Computed values

rhodium (Rh) (space group Fm-3m, No. 225), randomly distributed substitutional Ag on Rh sites, N_defects/N_sites = 12.0/100 / DFT (PBEsol) / typical dNN(Ag–Ag) 2.70 angstrom / typical dNN(Ag→Rh) 2.70 angstrom / typical dNN(Rh–Rh) 2.63 angstrom